At the DFT (r2SCAN) level, O on P's site at the antiphase boundary on (110) in InP (F-43m) (after sliding sideways from the ideal structure, charge +1) shows a Bader charge of O (on the site nearest the fault plane) of -1.44 e, a distance from O to its nearest atom (on the site nearest the fault plane) of 1.666 Å, a Bader charge of O (far from the fault) of -1.26 e and a distance from O to its nearest atom (far from the fault) of 2.328 Å.
According to r2SCAN+rVV10, N-doped tetragonal (P42/nmc) HfO₂ with N on 3.12% of anion sites and charge-compensating O vacancies on 1.56% of O sites (Hf₃₂O₆₁N₂ supercell, cell shape and volume relaxed to zero stress) (remark: not checked against measurements; the tetragonal cell is distorted, and is tetragonal only on average; the atoms moved further after the cell was relaxed, which leaves some stress) has a mean optical permittivity of 4.84.
According to LDA + Kubo-Greenwood on PBEsol geometries, structurally amorphous NiAl (prepared by melt quenching, static atoms) (remark: the same calculation in r2SCAN missed its lab check on glasses; a learned potential made the glass) has a residual resistivity of 86.8 μΩ cm.
At the scalar-relativistic r2SCAN level, the Pt–Pt pair (neutral atoms, isolated) (lowest-lying state found, rV(r)/(Z_1Z_2) in atomic units) (remark: not checked against measurements; lacks spin-orbit coupling, which matters here) shows a screening function (2 Å apart) of -4.65e-05 and a screening function (2.2 Å apart) of -8.89e-05.
At the harmonic transition-state theory on optB88-vdW//rev-vdW-DF2 level, the reaction Mo((CH3)3CNH)(NH2)* → Mo((CH3)3CNH)(NH)* + H* on Mo/N-terminated β-Mo2N(001) (remark: the same calculation in rev-vdW-DF2 missed its lab check on barriers) shows a log10 of the backward rate constant in s⁻¹ (300 °C, per site at unit coverages) of 1.7.
At the r2SCAN-D4//ωB97X-D3(BJ) level, the gas-phase dissociative electron attachment e⁻ + Hf(MeCp)Me(OMe) → HfMe(OMe) + MeCp⁻ (remark: not checked against measurements) shows a thermochemical threshold energy at 0 K of 3.14 eV.
At the rev-vdW-DF2 level, BH₃* → BH₂* + H* on Ru(10-11) shows a B-H distance in the transition state (breaking bond) of 1.65 Å, a magnitude of the transition state's imaginary frequency (rigid slab) of 423 cm-1, a net Bader charge on the adsorbate in the transition state of -0.31 e and a zero-point correction to the forward barrier of -0.12 eV.
At the DFT (r2SCAN) level, an additional F atom in a-Mo₂C (in one cell, at the highest saddle of the easiest endless path, with nearby atoms Mo 2.09, Mo 2.16, Mo 2.20, Mo 2.44, Mo 2.55 Å away) (remark: a learned potential made the glass) shows a Bader charge of F of -0.82 e, a rough partial volume of F of 8.4 Å³ and a largest displacement of a host atom (one of C) of 0.95 Å.
At the LAK on r2SCAN geometries level, a Ga atom (neighbours O at 1.81, 1.86 and 1.87 Å; nearest metal Ga at 3.12 Å; 1.83 Å from the defect) with the most spin in its sphere at an O vacancy (charge +1; the missing O was bonded to 2 In and 1 Ga; nearest metals Ga at 1.8 Å, In at 2.2 Å, In at 2.6 Å, In at 3.2 Å and In at 3.4 Å) in amorphous InGaO_x (In/Ga = 2/1) (remark: a learned potential made the glass; it may ionize in a larger cell; this form is never the stable one in HSE06) shows a net s spin on the atom (in its PAW sphere) of 0.073 electrons, a net p spin on the atom (in its PAW sphere) of 0.083 electrons and a net d spin on the atom (in its PAW sphere) of 0.012 electrons.
At the r2SCAN-D4//ωB97X-D3(BJ) level, the gas-phase dissociative ionization e⁻ + Ti(NMe2)2 → Ti(NMe2)⁺ + NMe2 + 2 e⁻ (remark: not checked against measurements) shows a thermochemical threshold energy at 0 K of 9.34 eV.
At the r2SCAN-D4//ωB97X-D3(BJ) level, the gas-phase dissociative ionization e⁻ + InH2(OMe) → InH(OMe) + H⁺ + 2 e⁻ (remark: not checked against measurements) shows a thermochemical threshold energy at 0 K of 16.41 eV.
According to r2SCAN+rVV10, an m-Hf₀.₅Zr₀.₅O₂ (011) slab in vacuum (P21/c, 8 cation layers) (Hf and Zr on alternating planes, each surface covered with 1 H₂O per 38 Å² cell) (remark: this method missed its lab check) has a surface energy (mean of both faces, relative to the crystal and free H2O at 0 K) of 0.9 J/m2 and an energy change from the bare film (per H2O taken up, negative if favorable) of -2.331 eV.
According to rev-vdW-DF2, PH3 adsorbed on bare Mo(110) (coverage 0.89 per nm², reacted: split into P (on Mo) and 3 × H (on Mo), 3 P-H bonds opened) (remark: the same calculation in r2SCAN+rVV10 missed its lab check; other products may be lower) has a reactive adsorption energy from the gas (negative if exothermic) of -4.46 eV.
According to r2SCAN+rVV10, a 5-atom Co cluster on bare θ-TaN(0001), ending in Ta (lowest form found, unreacted with the surface) (remark: this method missed its lab check; the program warned about an electronic state; the slab's magnetism may be an artefact; the reference is hcp Co, though this method puts fcc lower) has an energy per atom relative to the bulk metal of 0.03 eV.
According to CCSD(T)//PBE0-D3(BJ), the gas-phase reaction Ir(allyl)(chd) + H2 → IrH(chd) + propene (chd: 1,3-cyclohexadiene) (remark: not checked against measurements) has a reaction enthalpy at 298 K of 100.5 kJ/mol.
At the LAK on r2SCAN geometries level, Si₃Ge (space group P-4m2) with 12.5% of the Ge atoms replaced by Sb (1.5×10²¹ cm⁻³) (atomically ordered alloy, neutral dopants on a regular lattice, r2SCAN cell of the dopant-free crystal, SOC off) (remark: not checked against measurements; the sampled k-points may miss some valleys) shows a Fermi level above the conduction band edge (undoped host with as many electrons in jellium) of 0.492 eV.
At the r2SCAN+rVV10 level, one Ne atom in densified SiO₂ glass (at the migration bottleneck of one glass model, inside a ring with 8 Si and 8 O members, centred 1.85 Å from the nearest atom before gas insertion, tightest contact 2.28 Å from guest Ne to host O) (remark: not checked against measurements; the glass is a bond-switching model) shows a barrier to permeation (highest point of the easiest path through the glass, relative to the free gas) of 0.82 eV, a barrier to diffusion (highest point of the easiest path through the glass, relative to the lowest site) of 0.99 eV and a zero-point correction to the barrier to permeation of 0.03 eV.
At the B2GP-PLYP-D3(BJ)//ωB97X-D3(BJ) level, the gas-phase dissociative electron attachment e⁻ + AlHPh → AlH⁻ + Ph (remark: not checked against measurements) shows a thermochemical threshold energy at 0 K of 2.39 eV.
According to HISS + transition-state theory with r2SCAN prefactors, H interstitial in amorphous In-Ga-Zn-O (In:Ga:Zn = 2:1:3) (162-atom supercell, sample 5) (remark: a learned potential made the glass; the activation energy is too high, to judge by measurements; the highest saddle's energy is only estimated) has a log10 of the defect's diffusivity in cm²/s (charge +1, at 100 °C) of -22.3, a log10 of the defect's diffusivity in cm²/s (charge +1, at 200 °C) of -17.8, a log10 of the defect's diffusivity in cm²/s (charge +1, at 300 °C) of -14.9 and a log10 of the defect's diffusivity in cm²/s (charge +1, at 400 °C) of -12.8.
According to r2SCAN+rVV10//rev-vdW-DF2, CuF adsorbed on the Cu(111) surface (remark: the same calculation in rev-vdW-DF2 missed its lab check) has an adsorption energy (negative if bound) of -2.92 eV and a formation energy (against Cu(s), HF(g) and H2(g)) of 0.53 eV.
According to LC-ωPBE-D3(BJ)/SMD//B3LYP-D4, the aqueous cleavage of the Si-O bond of Si(CH2Cl)(OH)2-OSiH3 (a cluster model of a low-k film or a silane's monolayer) by HF2⁻ (extra explicit waters: 3, etchant: 1 M, mechanism: associative) (remark: this method missed its lab check) has a Gibbs energy of the reactant complex relative to the separated reactants (25 °C) of 15.2 kJ/mol, a Gibbs energy of the first transition state relative to the separated reactants (Si-F forms and H transfer, 25 °C) of 58.9 kJ/mol, a Gibbs energy of the intermediate relative to the separated reactants (adduct, 25 °C) of 40.3 kJ/mol, a Gibbs energy of the second transition state relative to the separated reactants (Si-O breaks and H transfer, 25 °C) of 61.6 kJ/mol and a Gibbs energy of the product complex relative to the separated reactants (25 °C) of 25.7 kJ/mol.
According to ωB97M-V//r2SCAN+rVV10, SiCl₄ on clean Ge(111)-(2×2) with adatoms and rest atoms (molecular adsorption, coverage 0.60 nm⁻²) (remark: the same calculation in r2SCAN+rVV10 missed its lab check; at best metastable, as a reacted form is lower in r2SCAN+rVV10) has an adsorption energy (negative if bound) of -0.60 eV.
According to transition-state theory on RPBE//r2SCAN+rVV10, the etch step (*GeH)(*Si)2SiH + HF(g) → (*Si)2SiHF + *GeH2 (HF breaking the Si-Ge dimer bond) on (100)-oriented Si₀.₅Ge₀.₅ with a 2×1 surface whose dimer atoms each carry one H (attack on the 2.46 Å bond of Si, initial distances to H, Si, Si and Ge of 1.49, 2.35, 2.36 and 2.46 Å respectively, 1.22 nm² slab cell) (remark: r2SCAN+rVV10 missed its lab check on barriers; one random arrangement of the alloy) has a log10 of the rate of crossing the barrier in s⁻¹ (from the gas at 1 Torr, per free site, 25 °C) of -20.1, a log10 of the rate of crossing the barrier in s⁻¹ (from the gas at 1 Torr, per free site, 250 °C) of -9.9 and a log10 of the rate of crossing the barrier in s⁻¹ (from the gas at 1 Torr, per free site, 600 °C) of -4.4.
According to B2GP-PLYP-D3(BJ)//ωB97X-D3(BJ), the gas-phase dissociative ionization e⁻ + GaMe2(OMe) → GaMe2⁺ + OCH3 + 2 e⁻ (remark: not checked against measurements) has a thermochemical threshold energy at 0 K of 10.00 eV.
At the DFT (PBEsol) level, cleavage along the (10-10) plane of Co (P6₃/mmc, no. 194) (fracture between adjacent planes of atoms initially 1.42 Å apart) shows a traction (at a rigid opening of 0.15 Å) of 21.9 GPa, a traction (at a rigid opening of 0.3 Å) of 33.1 GPa, a traction (at a rigid opening of 0.45 Å) of 37.3 GPa, a traction (at a rigid opening of 0.52 Å) of 37.5 GPa, a traction (at a rigid opening of 0.6 Å) of 37.2 GPa and a traction (at a rigid opening of 0.8 Å) of 33.5 GPa.
At the r2SCAN on r2SCAN+rVV10 geometries level, a C atom (in CH3In; bonded to 3 H and In) of reacted InMe3 (split into CH3In (on Ir) and 2 × CH3 (on Ir)) on bare Ir(111) (coverage 0.98 per nm²) (remark: other products may be lower) shows a Bader charge of C (ground state) of -0.38 e.
According to HSE06 ΔSCF on r2SCAN+rVV10 geometries, an O atom (in a molecule with no bond to the surface; bonded to C; accepting an H bond from O) of intact adsorbed CF3COOH on amorphous Al₂O₃ surface with OH at an areal density of 7.2 nm⁻² (surface coverage 0.90 nm⁻²) (remark: not checked against measurements; one small patch, and a learned potential made the glass; the surface is metastable, as it has a lower form; at best metastable, as a reacted form is lower) has a core-level O 1s binding-energy shift (relative to O bonded to C in gaseous CF3COOH) of -1.78 eV.
At the ωB97M-V/C-PCM//B3LYP-D4 level, Si–O bond cleavage in Si(OH)F₂-OSiH₃ (SiO₂ cluster model) by OH⁻ and N(CH₃)₄⁺ in aqueous solution (reactants plus 3 explicit H2O, preformed etchant complex conc. 1 M, associative mechanism) (remark: this method missed its lab check; the change with temperature is unreliable) shows a log10 of the Eyring rate per bond in s⁻¹ (80 °C, 1 mol/L of preassociated etchant) of 4.0.
According to DFT (LDA), wz-AlN:Mg,Ti with 16.7% Mg and 16.7% Ti as percentages of all cation sites ((0001) epitaxial film, -2% biaxial strain, alloy modeled by one Al₃₂Mg₈Ti₈N₄₈ SQS) (remark: not checked against measurements) has a static permittivity perpendicular to c (at fixed strain) of 9.54 and a static permittivity along c (at fixed strain) of 11.47.
According to HSE06 on r2SCAN+rVV10 geometries, the monoclinic P21/c phase of Hf₀.₅Zr₀.₅O₂ with 3.12% uncompensated vacancies on the O sublattice (Hf₁₆Zr₁₆O₆₂ SQS supercell, one configuration, matched to the polar phase's (111) plane at +2% biaxial strain, own lowest-energy orientation) (remark: not checked against measurements) has a calculated band gap (counting any defect levels) of 1.9 eV.
At the HSE06 on r2SCAN+rVV10 geometries level, perovskite-structured LaAlO₃ (stress-free, space group Imma) (remark: not checked against measurements) shows a calculated band gap of 5.2 eV.
According to binary-encounter-Bethe (BEB) theory on Hartree-Fock orbitals with an ωB97M-V threshold, gaseous Co(tBu-dad) (name: (1,4-di-tert-butyl-1,4-diazabutadiene)cobalt) (remark: not checked against measurements; its ionization threshold is unsure; Hartree-Fock's electronic state may differ from DFT's; a ground state's spin is unsure) has a peak total electron-impact ionization cross section of 31.3 Å² and an electron energy at the peak of the ionization cross section of 78 eV.